## NaY₃SiS₇ (P6₃, No. 173), (101̄0) surface plane, a half-occupied layer of Na termination above S, from the bulk band edges
DFT-HSE06 results
ionization energy: 4.7 eV

## Ba4Zr3TiO12 (P4/mmm), (101) surface, ending in O (out of BaO) over TiO (out of TiO2), O (out of BaO), ZrO (out of ZrO2) and BaO, from the bulk band edges
DFT-HSE06 results
ionization energy: 7.0 eV

## alpha-Gd₂Si₂O₇, (010) surface plane, O (out of 3 O) termination above O, 2 O (out of 3 O) and Si, from the bulk band edges
DFT-HSE06 results
ionization energy: 8.3 eV

## Tm(SeO₃)Cl (Pnma, No. 62), (001) surface plane, Cl termination above O, from the bulk band edges
DFT-r2SCAN results
remark: 4f levels left out
ionization energy: 7.9 eV

## CrN (Cmcm, No. 63), (111) surface plane, a half-occupied layer of Cr termination above N, from the bulk band edges
DFT-HSE06 results
ionization energy: 4.9 eV

## LaInTeO₆ (P3̄1c, No. 163), (0001) surface plane, a half-occupied layer of La termination above 3 O, from the bulk band edges
DFT-HSE06 results
ionization energy: 6.1 eV

## Y3ScO6 (Cmc21), (100) surface, ending in Y over 2 O, from the bulk band edges
DFT-r2SCAN results
ionization energy: 3.9 eV

## C₁₆H₁₀N₄O₈Zn₂ (P2₁/c, No. 14), (101̄) surface plane, 2 O (out of H₂O₄) termination above a half-occupied layer of C, H₂O₂ (out of H₂O₄) and CN, from the bulk band edges
r²SCAN+rVV10 results
ionization energy: 6.4 eV